Computed values

| Crystal | Case | Method | Remark | Largest depth attained by Ar along the inward normal from the uppermost host atom (negative above it) [Å] | Distance of closest approach between the projectile and any F atom [Å] | Distance of closest approach between the projectile and any Si atom [Å] | Largest recoil energy imparted to any one silicon atom of the target [eV] | Largest recoil energy imparted to any one fluorine atom of the target [eV] |
|---|---|---|---|---|---|---|---|---|
| F-Si(100)(2×1) with one Si-F bond on each dimer atom | one impact of a neutral 50 eV Ar atom, incident at 75° from the normal, on a line that passes 1.24 Å from F 1.5 Å above the top and 0.74 Å from F 1.5 Å above the top, slab at 0 K | r²SCAN molecular dynamics | one trajectory, not a mean | -3.02 | 1.67 | 3.11 | 3.51 | 3.42 |